When a film of Ba2ZnO3(001) (C2/c) on BaO(100) (Fm-3m) is calculated with r²SCAN+rVV10, the work of separation per unit area is 0.583 J/m², the closest atomic contact across the interface is 2.58 Å and the interface dipole barrier is 0.489 eV.
We ran r²SCAN+rVV10 on a film of NdPt2(110) (Fd-3m) on LaAlO3(10-14) (R-3c) (remark: this method failed a lab check: work of separation) and found that its work of separation per unit area is 1.91 J/m².
We ran r²SCAN+rVV10 with HSE06 band edges on LaP(100) (Fm-3m)/Si(100) (Fd-3m) and found that its valence band discontinuity ΔE_v (positive if higher in LaP) is -0.0547 eV and its conduction band discontinuity ΔE_c (positive if higher in LaP) is -1.10 eV.
When Ba2SnO4(001) (I4/mmm)/GaAs(100) (F-43m) is calculated with r²SCAN+rVV10 with HSE06 band edges, the valence band discontinuity ΔE_v (positive if higher in Ba2SnO4) is -3.04 eV and the conduction band discontinuity ΔE_c (positive if higher in Ba2SnO4) is 0.0773 eV.
We ran r²SCAN+rVV10 on a film of Cs2SnCl6(111) (Fm-3m) on Ge(111) (Fd-3m) and found that its work of separation per unit area is 0.345 J/m², its closest atomic contact across the interface is 2.27 Å and its interface dipole barrier is -0.739 eV.
When Pm-3m CoAl(110) on I-42d AgAlTe2(103), fit 4 is calculated with r²SCAN+rVV10 (remark: this method failed a lab check: work of separation), the work of separation per unit area is 1.65 J/m².
We ran HSE06 + spin-orbit coupling on Si0.5Ge0.5/Si0.90625Sn0.09375 on Si0.5Ge0.5(110) and found that its conduction band discontinuity ΔE_c (positive if higher in Si0.90625Sn0.09375) is -0.240 eV, its valence band discontinuity ΔE_v (positive if higher in Si0.5Ge0.5) is 0.113 eV, its calculated E_g(Si0.5Ge0.5) is 0.991 eV and its calculated E_g(Si0.90625Sn0.09375) is 0.863 eV.
We ran HSE06 with r²SCAN's spin-orbit shift on monolayer Ca(OH)2 stacked on monolayer SnSe2 and found that its calculated E_g(SnSe2) is 1.45 eV and its calculated E_g(Ca(OH)2) is 5.13 eV.
We ran r²SCAN+rVV10 on Fm-3m Ba2MgWO6(111) on Cmcm Ta3N5(110) and found that its work of separation per unit area is 1.48 J/m², its closest atomic contact across the interface is 2.04 Å and its interface dipole barrier is -2.94 eV.
We ran r²SCAN+rVV10 on a film of Mg(10-10) (P6_3/mmc) on TaON(100) (P2_1/c) (remark: this method failed a lab check: work of separation) and found that its work of separation per unit area is 1.62 J/m².
When a film of RbH(110) (Fm-3m) on Ca3WO6(001) (P2_1/c) is calculated with r²SCAN+rVV10, the work of separation per unit area is 0.888 J/m², the closest atomic contact across the interface is 1.87 Å and the interface dipole barrier is -1.12 eV.
We ran r²SCAN+rVV10 with HSE06 band edges on MgSb2O6(001) (P4_2/mnm)/MgF2(100) (P4_2/mnm), coincidence cell 2 and found that its valence band discontinuity ΔE_v (positive if higher in MgSb2O6) is 2.18 eV and its conduction band discontinuity ΔE_c (positive if higher in MgSb2O6) is -4.18 eV.